First-principles data

The O self-interstitial in BaGa2Si2O8 in C2/c was studied in HSE06 hybrid DFT, where its (−/2−) thermodynamic transition level above the valence band edge equals 3.59 eV and its (−/2−) thermodynamic transition level below the conduction band edge equals 2.41 eV.

Within r2SCAN with HSE06 band edges, F substituting for O in scheelite-type barium molybdate is found to have a (+/0) thermodynamic transition level above the valence band edge of 3.98 eV, a (+/0) thermodynamic transition level below the conduction band edge of 1.60 eV, a (0/−) thermodynamic transition level above the valence band edge of 5.11 eV and a (0/−) thermodynamic transition level below the conduction band edge of 0.47 eV.

Within r2SCAN+rVV10 with HSE06 band edges, As on Al's site in In2AlAs3 in I-4m2 (in the growth that favours it most) is found to have a defect formation energy ΔH_D,q (q = +2, E_F = E_V) of 0.60 eV, a defect formation energy ΔH_D,q (q = +1, E_F = E_V) of 0.70 eV, a defect formation energy ΔH_D,q (q = 0, E_F = E_V) of 1.22 eV and a defect formation energy ΔH_D,q (q = -1, E_F = E_V) of 2.80 eV.

In on Cd's site in Cd4TeSe2S in I-42m (in the growth that favours it most) was studied in r2SCAN+rVV10 with HSE06 band edges, where its defect formation energy ΔH_D,q (q = +1, E_F = E_V) equals -1.12 eV and its defect formation energy ΔH_D,q (q = 0, E_F = E_V) equals 0.42 eV.

Within r2SCAN+rVV10, TiSn(PO4)2 in P21/m is found to have a hull distance of 68 meV atom⁻¹, an atomization energy per atom of 5.66 eV per atom, a density ρ of 3.77 g/cm³ and a ΔH_f (incl. SOC) of -2.468 eV per atom.

An excess electron self-trapped as a small polaron in CuAlCl4 (copper(I) tetrachloroaluminate) in P-42c was studied in r2SCAN meta-GGA, where its trapping energy equals 0.64 eV, its level position below the CBM equals 2.43 eV and its lattice distortion energy equals 1.79 eV.

Within HSE06 hybrid DFT, F substituting for Se in BiSb3Se6 in P21/m (crystallographic site 2e, x/a = 0.76, y/b = 0.25, z/c = 0.24) (remark: further charges may be stable) is found to have a (+/−) thermodynamic transition level above the valence band edge of 0.79 eV and a (+/−) thermodynamic transition level below the conduction band edge of 0.04 eV.

A (110)-oriented surface of CoC4N6 (cobalt dicyanamide) in Pnnm (N termination above 2 C) was studied in r2SCAN meta-GGA, where its energy of occupied surface states above the valence band maximum equals 0.47 eV and its tensile surface stress τ averaged over in-plane directions equals 0.2 N/m.

Within r2SCAN with HSE06 band edges, Sr vacancy in Sr6Sc2Al4O15 in C2 (site 4c at 0.16 0.55 0.97, in the growth that favours it most) is found to have a formation energy (E_F = E_g/2) of 0.68 eV.

Within r2SCAN with HSE06 band edges, H in an interstitial position in MgAl2SiN4 in I-42m (growth conditions most conducive to defect formation) is found to have a defect formation energy ΔH_D,q (q = +1, E_F = E_V) of -0.65 eV, a defect formation energy ΔH_D,q (q = 0, E_F = E_V) of 3.56 eV and a defect formation energy ΔH_D,q (q = -1, E_F = E_V) of 5.85 eV.

Within r2SCAN meta-GGA, the (100) surface of Ba2TiSi2O8 in P4bm (ending in O over Ba) is found to have a perpendicular relaxation of the outermost oxygen atoms away from the slab's central plane of -0.12 Å.

Within r2SCAN meta-GGA, a (110)-oriented surface of Mg4B6O13 in I-43m (a half layer of B termination above 2 O, from the bulk band edges) is found to have an electron affinity (EA) of 2.20 eV.

A vacant O site in Ba(NO3)Cl in Pnma (8d: 0.07, 0.55, 0.35) was studied in r2SCAN with HSE06 band edges (remark: further charges may be stable), where its (2+/+) thermodynamic transition level above the valence band edge equals 0.44 eV, its (2+/+) thermodynamic transition level below the conduction band edge equals 4.46 eV, its (+/0) thermodynamic transition level above the valence band edge equals 1.30 eV and its (+/0) thermodynamic transition level below the conduction band edge equals 3.59 eV.

Interstitial H in alpha-SnO in P4/nmm was studied in HSE06 hybrid DFT, where its M_tot (q = +1) equals 0 μ_B.

A pair made of Ga substituting for Hf and Ga substituting for Hf in ordered Hf0.5Zr0.5O2 in Pc (modeled as an ordered alloy) was studied in PBE0, where its pairing energy (Ga(Hf)′ + Ga(Hf)′ → (Ga(Hf)-Ga(Hf))′′, positive means attraction) equals 0.00 eV.

Zr2N2Se in P63/mmc was studied in r2SCAN meta-GGA, where its hull distance equals 0.0 meV atom⁻¹, its atomization energy per atom equals 6.59 eV per atom and its density ρ equals 6.27 g/cm³.

Within r2SCAN+rVV10, the (100) surface of Zn2Sn2As3P in C2 (ending in half a plane of As over ZnSn, from the bulk band edges) is found to have an electron affinity (EA) of 4.52 eV.

Within r2SCAN meta-GGA, Pd as a dilute alloying solute in Nb3Se4 in P63/m (remark: it replaces Se; with a chemical potential of -1.76 eV for the replaced atom) is found to have an enthalpy of dissolution of the solute from its elemental form of 0.67 eV.

Within r2SCAN with HSE06 band edges, Li substituting for Mg in Mg2GeSiN4 in Pmn21 (remark: further charges may be stable) is found to have a number of unpaired electrons in the 0 charge state of 1 and a number of unpaired electrons in the -1 charge state of 0.00.

Within HSE06 hybrid DFT, a disordered solid solution of (Bi0.75As0.25)2S3 in Pnma is found to have an energy gap to the conduction band edge at the zone-boundary point k = (0.5, 0, 0.5) of 2.21 eV and a band gap from the valence band maximum to the conduction band edge near k = (0, 0.26, 0) of 2.26 eV.

A disordered solid solution of CdMgSe (48.6% Cd) in F-43m was studied in r2SCAN+rVV10, where its E_form equals -1.10 eV per atom.

Within r2SCAN+rVV10, PtF4 in Cmce is found to have a computed monolayer band gap of 0.44 eV and a computed SOC-included band gap E_g of the monolayer of 0.56 eV.

A vacant Ti site in Li2Ti6O13 (lithium hexatitanate) in C2/m (4i site, fractional coordinates 0.23, 0, 0.77, growth regime where this defect forms most readily) was studied in r2SCAN with HSE06 band edges (remark: further charges may be stable), where its defect formation energy ΔH_D,q (q = -2, E_F = E_V) equals 8.80 eV, its defect formation energy ΔH_D,q (q = -3, E_F = E_V) equals 11.41 eV and its defect formation energy ΔH_D,q (q = -4, E_F = E_V) equals 13.12 eV.

Within r2SCAN+U, a (010)-oriented surface of Ba4CoNbO8 in Cmmm (O termination above Ba2O, from the bulk band edges) is found to have an electron affinity (EA) of 1.40 eV.